{"compound": "hexagonal HfRhSn (20-21) surface", "space_group": "P-62m", "method": "DFT (r2SCAN)", "surface energy γ [J/m^2]": 1.5}
{"compound": "monoclinic Ag2CdSiTeSe3 (001) surface", "space_group": "Cm", "method": "r2SCAN+rVV10", "surface energy γ [J/m^2]": 0.4}
{"compound": "Pb16FeZr15O48", "space_group": "P1", "system": "(111) surface", "method": "DFT (r2SCAN)", "surface energy γ [J/m^2]": 1.1}
{"compound": "monoclinic AsTeSe4 (310) surface", "space_group": "C2/m", "method": "r2SCAN+D4", "remark": "perhaps lowered by a distortion", "surface energy γ [J/m^2]": 0.2}
{"compound": "Sr2LaSbO6", "space_group": "P21/c", "system": "(10-1) surface", "method": "DFT (r2SCAN)", "surface energy γ [J/m^2]": 1.1}
{"compound": "orthorhombic MgPd2In3 (421) surface", "space_group": "Cmcm", "method": "DFT (r2SCAN)", "surface energy γ [J/m^2]": 0.9}
{"compound": "rhombohedral Rb3CuSe2 (21-31) surface", "space_group": "R-3c", "method": "r2SCAN+rVV10", "remark": "may be polar", "surface energy γ [J/m^2]": 0.4}
{"compound": "In6SnBr8", "space_group": "R-3", "system": "(12-32) surface", "method": "r2SCAN+rVV10", "surface energy γ [J/m^2]": 0.2}
{"compound": "Ga3SiCN3", "space_group": "P3m1", "system": "(11-21) surface", "method": "DFT (r2SCAN)", "remark": "may be polar", "surface energy γ [J/m^2]": 2.5}
{"compound": "cubic Ti3Pt (321) surface", "space_group": "Pm-3n", "method": "DFT (r2SCAN)", "surface energy γ [J/m^2]": 2.2}
{"compound": "hexagonal Zr5InPb3 (10-10) surface", "space_group": "P6_3/mcm", "method": "DFT (r2SCAN)", "surface energy γ [J/m^2]": 1.2}
{"compound": "monoclinic Sb3AsTe6 (100) surface", "space_group": "Cm", "method": "r2SCAN+D4", "surface energy γ [J/m^2]": 0.1}
{"compound": "orthorhombic V3GaC (130) surface", "space_group": "Cmcm", "method": "r2SCAN+rVV10", "surface energy γ [J/m^2]": 2.5}
{"compound": "K2(N3)Br", "space_group": "R-3m", "system": "(11-20) surface", "method": "DFT (r2SCAN)", "surface energy γ [J/m^2]": 0.2}
{"compound": "double perovskite Sr2NiMoO6 (112) surface", "space_group": "I4/m", "method": "r2SCAN+U+rVV10", "surface energy γ [J/m^2]": 1.4}
{"compound": "rhombohedral MgHgSeS (11-23) surface", "space_group": "R3m", "method": "r2SCAN+rVV10", "surface energy γ [J/m^2]": 0.6}